r²SCAN+rVV10 run on a shorted capacitor of wurtzite Ga0.67Sc0.33N (0001) between Al-ended RhAl(001) electrodes, 8 cation planes thick, ordered alloy with zigzag chains of the rarer cation, CsCl-type RhAl strained to fit the film, abrupt single-domain model, planes counted from the interface that the polarization points away from (remark: not checked against measurements) finished: out-of-plane polar offset Δz(cation–anion) at cation plane 7 = 0.60 Å, out-of-plane polar offset Δz(cation–anion) at cation plane 8 = 0.65 Å
r²SCAN+rVV10 run on a shorted capacitor of wurtzite Ga0.67Sc0.33N (0001) between Ag(111) electrodes, 8 cation planes thick, ordered alloy with zigzag chains of the rarer cation, fcc Ag strained to fit the film, abrupt single-domain model, planes counted from the interface that the polarization points away from (remark: not checked against measurements) finished: out-of-plane polar offset Δz(cation–anion) at cation plane 7 = 0.55 Å, out-of-plane polar offset Δz(cation–anion) at cation plane 8 = 0.62 Å